DFT results

According to SevenNet-l3i5 (machine-learned potential), HfSn$_{2}$SiO$_{8}$ (Immm) has a mean atomic volume of 12 A^3/atom.